First-principles data

Crystal	Symmetry	Case	Theory	Remark	Result
KTO	Cmmm	V_Ta^{0}, 40 atoms/cell	LDA	-	net spin moment of the cell 1.002 μB; largest spin moment on one atom 0.332 μB
Br5CsMgRb2	Immm	-	LDA	doubtful: it includes the strain energy of another functional's geometry	formation energy -1.94 eV/atom
Cl3CrCs2I3In	Fmm2	-	HSE06	-	net magnetic moment 0.30 μB/atom
P2PdS6	C2	2D sheet, thickness 1 layer	HSE06+D3	-	mean distance to the nearest neighbour 2.061 Å; height between the outermost atoms 3.159 Å; lattice constant a 5.773 Å
GaAlAsSb	Pmm2	(100) surface, 6.3 Å film	HSE06	-	electron affinity 4.67 eV
ordered CaSn0.5Ge0.5Te2	P2/m	Pb_Sn, on 1 of 4 sublattice sites	HISS	-	computed widest gap near the Fermi level 1.843 eV; computed gap between filled and empty levels 1.843 eV
YPdBC	-	(100) film, about 9 Å thick (on the ordered crystal's own axes), with Pt for the outermost Pd	HSE06	-	density of states within about 0.2 eV of the Fermi level 0.193 states/eV per atom
MnRe5Cd2Ge4	Cmmm	-	MACE-MPA-0 (machine-learned potential)	not the ground state	volume 18.0 Å³/atom
Ir3Co4	R3m	(11-20) surface, 3.9 Å film	r2SCAN	-	computed band gap 0.00 eV
(1 1 0)-oriented GaMgNi2 surface	P4/mmm	4.1 Å thin film	PBEsol	-	work function 4.28 eV
Mg2Rh2Zn	P4/mbm	-	HSE06	-	computed band gap 0.00 eV
Ca2In8Rh	P4/mmm	V_In^{0} (site 1 of 3), pure-element reservoirs, 33-atom supercell	r2SCAN	-	formation energy 0.78 eV
(10-11)-oriented Ag2Pt surface	P-3m1	4.6 Å thin film	LDA	-	work function 5.26 eV
ordered Cd0.2Hg0.2Zn0.6Se	Cm	-	r2SCAN50	-	onset of strong absorption (10 per μm) 4.330 eV; reflectance at 589 nm 16.58 %; refractive index at 589 nm 2.373; refractive index at 193 nm 2.822; extinction coefficient at 193 nm 1.144
Pd2B	Pnnm	(110) surface, 10.4 Å film	r2SCAN+SOC	doubtful: it includes the strain energy of another functional's geometry	surface energy 1.45 J/m2
BaEuO5Ti2	I4mm	-	MACE-MPA-0 (machine-learned potential)	-	shear modulus (Hill average) 64.98 GPa; Young's modulus (Hill average) 165.7 GPa; highest zone-centre vibration of the computed cell 551.7 cm⁻¹; energy of mixing from Ba2Ti2O5 and Eu2Ti2O5 in the P4/mmm structure 22.55 meV/atom; Poisson's ratio (Hill average) 0.275; longitudinal speed of sound in a polycrystal 5.866 km/s
(0001)-oriented Ni3Ta surface	R-3m	6.4 Å thin film	r2SCAN	-	surface energy 2.44 J/m2
CoIr6Ni	C2/m	-	PBEsol+DMFT	-	largest lasting moment of a d shell in the paramagnet 0.498 μB; largest instantaneous moment of a d shell 1.558 μB
ordered AuBr0.5I0.5	-	Zn_Au in a sheet, Zn doping level: 12.5%	PBEsol	-	height between the outermost atoms 4.564 Å; mean distance from the doped site to its 6 nearest neighbours 2.648 Å; change in area per atom 6.211 %
FeGaZr4	P4/mcc	V_Zr^{0}, pure-element reservoirs, 24-atom supercell	r2SCAN+rVV10	-	formation energy 2.99 eV
GeIrSr2	R3m	Ni_Ir, Ni doping level: 25%	r2SCAN	-	lattice constant a 4.263 Å; mean distance from the doped site to its 3 nearest neighbours 2.404 Å; change in volume per atom -1.542 %
Ni5PdSe5Te3	Cm	-	r2SCAN	-	formation energy -0.31 eV/atom
(10-11)-oriented CaMg2O8P2 surface	P-3	3.8 Å thin film	PBEsol	-	electron affinity 2.55 eV
(1 1 0)-oriented AlCr4Nb5 surface	P4/mmm	8.8 Å thin film	r2SCAN	-	computed band gap 0.00 eV